* 0.25 ML O(fcc)/Ir(111)-(2×2), surface Ir atom (bonded to 9 Ir, and to I of the adsorbate; 1.2 Å below the adsorbate-free surface's top heavy atom; one of 2 alike) beside reacted SiH2I2 (split into HISi (on Ir and O), OH (with O from the slab, with no bond to the surface) and I (on Ir)), coverage 0.98 per nm²: r2SCAN on r2SCAN+rVV10 geometries (remark: other products may be lower) Bader charge of Ir (ground state) -0.06 e, Bader charge of Ir (with the core hole, counting its charge) -0.21 e, range of the initial-state Ir 4f7/2 shifts over the like atoms (highest less lowest) 0.06 eV